First-principles data

delafossite copper scandium oxide [R-3m, rhombohedral] by DFT (r2SCAN) (remark: without LO-TO splitting) => highest phonon wavenumber at q = 0 (without LO–TO splitting) 601 cm-1
Ba4Tl3InBi3As [Cm, monoclinic] by DFT (PBEsol) => average distance d_avg from As to the 6 nearest atoms 3.121 Å, average distance d_avg from Bi to the 6 nearest atoms 3.273 Å